Simulation summary

OH-terminated amorphous InGaZnO4 (6.9 OH nm⁻²), loss peak (mostly the O-H stretch of hydrogen-bonded OH bonded to Ga and In) in the infrared difference spectrum (after less before, reacting groups only, field normal to the surface, 20 cm-1 line width) of the step O-H* + MoO2Cl2 → O-MoO2Cl* + HCl, cell covering 1.2 square nanometres
functional: r2SCAN+rVV10
remark: not checked against measurements; one small patch, and a learned potential made the glass; the product may have lower forms
infrared intensity lost (per cell, as that of one line of the same height): 9.2 km/mol

hydroxylated α-cristobalite SiO2(101) (single silanols, 4.9 OH/nm²), loss peak (mostly the O-H stretch of weakly hydrogen-bonded OH bonded to Si) in the infrared difference spectrum (after less before, reacting groups only, field normal to the surface, 20 cm-1 line width) of the step In-O-H* + HfCl4 → In-O-HfCl3* + HCl (earlier: InMe3 binds at O-H and loses Me as CH4, then H2O replaces the grafted group's Me with OH, releasing CH4 (twice)), cell covering 1.6 square nanometres
functional: r2SCAN+rVV10
remark: not checked against measurements; the product may have lower forms
infrared intensity lost (per cell, as that of one line of the same height): 16 km/mol

sphalerite-type ZnS(110) with a 2:1 mix of molecular and dissociated (SH + H) H2S, totaling one molecule per surface Zn, loss peak (mostly the scissor of SH2 bonded to Zn) in the infrared difference spectrum (after less before, reacting groups only, field normal to the surface, 20 cm-1 line width) of the step S-H* + SiMe3(NMe2) → S-SiMe3* + HNMe2, cell covering 1.2 square nanometres
functional: r2SCAN+rVV10
remark: not checked against measurements; the product may have lower forms
infrared intensity lost (per cell, as that of one line of the same height): 2.2 km/mol